Calculated properties

According to PET-OMat-S (machine-learned potential), In4Au4PdNi3Pt4 in I4mm has a shear modulus (Hill average) of 26.09 GPa, a Young's modulus (Hill average) of 73.83 GPa, an elastic constant C11 of 155.7 GPa, an elastic constant C12 of 134.6 GPa, an elastic constant C13 of 142.7 GPa and an elastic constant C33 of 152.9 GPa.
At the SevenNet-0 (machine-learned potential) level, CdCoRhTi in F-43m shows a shear modulus (Hill average) of 21.47 GPa, a Young's modulus (Hill average) of 61.50 GPa, an elastic constant C11 of 166.7 GPa, an elastic constant C12 of 142.6 GPa, an elastic constant C44 of 31.56 GPa and a Poisson's ratio (Hill average) of 0.432.